Simulation summary

the learned potential PET-MAD, at its own relaxed structure and not DFT's run on LaReC2 (Amm2) finished: V_atom (MLIP) = 15.78 Å3/atom, formation energy predicted by a machine-learning potential = 0.015 eV/atom, machine-learning force field (MLFF) energy above rival phases = 269 meV atom⁻¹
the learned potential PET-MAD, at its own relaxed structure and not DFT's run on Ta₂MoRh (Fm3̄m) finished: V_atom (MLIP) = 16.11 Å3/atom, formation energy predicted by a machine-learning potential = -0.381 eV/atom, machine-learning force field (MLFF) energy above rival phases = -81 meV atom⁻¹